Simulation summary

| Crystal | Space group | Case | Theory | Remark | E$_f$ [eV] |
|---|---|---|---|---|---|
| TaFePt$_{14}$ | #123 | O$_\text{i}$[0] defect, 32-atom cell, from the pure elements | DFT-r2SCAN | - | 2.14 |
| Sc$_3$Pd$_2$In$_3$ | #189 | v$_\text{Pd}$[0] defect, 24-atom cell, from the pure elements | r²SCAN+SOC | - | 2.07 |
| Sn$_2$HgS$_3$ | #139 | v$_\text{Hg}$[0] defect, 30-atom cell, from the pure elements | MACE-MPA-0 (machine-learned potential) | - | -0.54 |
| Ti$_2$CSi | #194 | C$_\text{Si}$[0] defect, 32-atom cell, from the pure elements | DFT-r2SCAN | - | 2.68 |
| La2Sc2Ge2N | I4/mmm | neutral Sc vacancy, 35-atom cell, from the pure elements | r²SCAN+SOC | doubtful: it includes the strain energy of another functional's geometry | 2.56 |
| Ru$_3$Sn$_2$S$_2$ | #166 | H$_\text{i}$[0] defect, 28-atom cell, from the pure elements | r²SCAN+SOC | doubtful: it includes the strain energy of another functional's geometry | 0.01 |
| Y$_4$FeGe$_8$ | #25 | Ge$_\text{i}$[0] defect, 26-atom cell, from the pure elements | DFT-PBEsol | - | 0.67 |
| Ga$_6$P$_4$AsSb | #156 | v$_\text{P}$[0] defect (site 1 of 4), 36-atom cell, from the pure elements | DFT-PBEsol | - | 2.89 |